| formula | system | method | remark | ¹⁷O quadrupolar coupling constant C_Q [MHz] |
|---|---|---|---|---|
| InGaZnO₄ (amorphous) | O atom (bonded to 2 Ga and 1 Zn at 1.81 to 2.08 Å), sample 5, generated by quenching, no defect introduced | r2SCAN with semicore states | such values missed their lab check; a learned potential made the glass | 3.41 |